Crystal	Space group	experiment	Method	Remark	Net magnetic moment [μB/atom]
AgIrS2	R3m	-	HSE06 hybrid DFT	-	0.00
InGaP2	Pna21	-	r2SCAN meta-GGA	-	0.00
YCoB4	Pbam	-	r2SCAN meta-GGA	-	0.00
Fe3Ge2O8	Cmce	-	r2SCAN+U	-	0.00
Ba2Sr2Bi3SnO12	R3	-	r2SCAN+rVV10	-	0.00
Ca2Pb	Pnma	-	HSE06 hybrid DFT	-	0.00
SrCaTa4Si8O28	P1	-	r2SCAN meta-GGA	-	0.00
Ru4Si3	Pnma	-	r2SCAN meta-GGA	-	0.00
CoBe4Al	F-43m	-	r2SCAN meta-GGA	-	0.00
Ta2CSe2	P-3m1	-	r2SCAN+D4	-	0.00
NaMo2O6	P4/n	-	r2SCAN+U	the magnetic order is undecided	0.00
Rb8AuIn11	R-3c	-	r2SCAN meta-GGA	-	0.00
Ca2YC6	C2/m	-	r2SCAN meta-GGA	-	0.00
Ba3V2O8	R-3m	-	r2SCAN+U	-	0.00
SiPN3	P21	-	r2SCAN meta-GGA	-	0.00
GdTiMoO6	P21/c	-	r2SCAN+U	the magnetic order is undecided	0.67
CaCd3Ti2Sn2O12	P1	-	HSEsol	-	0.00
Hf3TaC2N2	R-3m	-	r2SCAN meta-GGA	-	0.00
PdTe4	Pmna	-	r2SCAN+rVV10	-	0.00
Mg8Ni3O12	P3112	-	r2SCAN+U	the magnetic order is undecided	0.17
SnGeTe2	Cc	-	r2SCAN meta-GGA	-	0.00
KNa4Ca4V4O16F	I-4	-	r2SCAN meta-GGA	-	0.00
FeB	P-6m2	FeB (Pnma): saturation moment per atom 0.56 μB (extrapolated to 0 K)	r2SCAN meta-GGA	the magnetic order is undecided	0.00
AuGaTe2	I-42d	-	HSE06+D3	-	0.00